reaction Mo(CH2CHCH2)Cp(CO)2* → Mo(CH2CHCH2)(CO)2* + (Cp)* on Mo(110) precovered with 4.6 O per nm², 1.75 nm² cell
functional: harmonic transition-state theory on r2SCAN+rVV10//rev-vdW-DF2
remark: the same calculation in rev-vdW-DF2 missed its lab check on clean surfaces' barriers; the barrier may be too high, as the path starts above the reactants' lowest state; DFT didn't follow the whole path; may be too fast, as any rise to the separated fragments isn't counted
log10 of the forward rate constant in s⁻¹ (200 °C): -11.1
log10 of the forward rate constant in s⁻¹ (300 °C): -6.7
log10 of the forward rate constant in s⁻¹ (400 °C): -3.7